First-principles data

According to PBEsol, the neutral Tl vacancy (9-fold site) in Tl3FeCl5 in Fmmm (cell size N_atoms = 36) has an average outward breathing displacement of the defect's nearest neighbours of 0.035 Å and a largest atomic shift in the host crystal of 0.146 Å.
According to TASK, a 2D sheet of HfTeSe4 in C2/m (1 layer thick) has an E_vac − E_CBM of 4.2 eV.